At the optPBE-vdW level, Ge5Si2C (#35) shows a density of states within about 0.4 eV of the Fermi energy of 0.107 states/eV per atom.
According to DFT (r2SCAN), the (110) surface of Rb2Cd2SSe2 (C2/m) (12.2 Å film) has a surface energy σ of 0.33 J/m2.